Q: What does SCAN+rVV10 give for silver aluminum lead selenide (AgAlPbSe<sub>4</sub>) [I-4] (remark: doubtful: it includes the strain energy of another functional's geometry)?
A: The E<sub>form</sub> is -0.42 eV atom⁻¹.

Task: estimate the PBEsol+DMFT result for NbO [Pm-3m] (+4.5% shear strain between [001] and [110]).
Answer: largest screened d-shell local moment in the paramagnetic phase 0.108 μB, largest instantaneous d-shell moment m<sub>inst</sub> 1.583 μB and m*/m<sub>band</sub> 1.132

Q: What does DFT-r2SCAN give for Hg<sub>2</sub>Sn<sub>4</sub>S<sub>3</sub>Te<sub>3</sub> [Pm] (at a pressure of 4 GPa)?
A: The electron effective mass m* is 0.18 mₑ.

Q: What does r²SCAN+D3(BJ)-ATM give for vanadium telluride (V<sub>3</sub>Te) [I-42m]?
A: The calculated energy band gap is 0.00 eV.

Task: estimate the r²SCAN+D3(BJ) result for CH<sub>3</sub>Cl [Cmc2<sub>1</sub>] (at a pressure of 1.5 GPa).
Answer: average volume per atom 10.2 A^3/atom

Task: estimate the DFT-PBEsol result for lead aluminum tantalum oxide (Pb<sub>2</sub>AlTaO<sub>6</sub>) [Fm-3m].
Answer: average volume per atom 12.0 A^3/atom

Q: What does DFT-r2SCAN give for iron palladium germanide (Fe<sub>5</sub>Pd<sub>6</sub>Ge) [Immm]?
A: The mass density is 9.859 g/cm³, the average nearest-neighbor distance is 2.611 angstrom, the length of lattice vector a is 3.877 angstrom, the b lattice parameter is 7.406 angstrom, the cell length c is 11.62 angstrom and the average distance from the Pd site to its 12 nearest neighbors is 2.702 angstrom.

Q: What does DFT (LDA) give for Cu4Cl2IBr [I-4]?
A: The electron effective mass m* is 0.20 mₑ.

Task: estimate the MACE-MPA-0 (machine-learned potential) result for the Ag-Pd-Sn compound Ag<sub>5</sub>Pd<sub>5</sub>Sn<sub>2</sub> [Pmmm] (Pmmm ordering, 33% unlike pairs).
Answer: average volume per atom 17.5 A^3/atom

Q: What does DFT-PBEsol give for SnSiC<sub>2</sub> [Pmm2]?
A: The average volume per atom is 14.5 A^3/atom.

Q: What does DFT (LDA) give for the Ni-Pt-Ga compound Ni<sub>3</sub>Pt<sub>2</sub>Ga [Cmmm]?
A: The electronic density of states near the Fermi level (within about 0.2 eV) is 1.223 states/eV per atom.

Task: estimate the DFT-PBEsol result for Rb<sub>2</sub>SiSb<sub>2</sub> [Ibam].
Answer: average volume per atom 38.1 A^3/atom

Q: What does DFT-HSE06 give for the Zr-Cu-Au compound Zr<sub>2</sub>CuAu<sub>3</sub> [P4mm]?
A: The electronic density of states near the Fermi level (within about 0.2 eV) is 0.301 states/eV per atom.

Q: What does r²SCAN+rVV10 give for W<sub>3</sub>TaSSe<sub>7</sub> [P3m1] (under uniaxial strain of -1% in the [11-20] direction)?
A: The electronic density of states near the Fermi level (within about 0.4 eV) is 0.199 states/eV per atom.

Q: What does DFT-r2SCAN give for Pt2Mo-type VNi2 [Immm]?
A: The maximum first-shell Ni–neighbour separation r<sub>max</sub> is 2.535 angstrom.

Q: What does DFT-r2SCAN give for the Ti-Cu-Al compound TiCu<sub>6</sub>Al<sub>6</sub> [Immm]?
A: The electronic density of states near the Fermi level (within about 0.4 eV) is 0.313 states/eV per atom.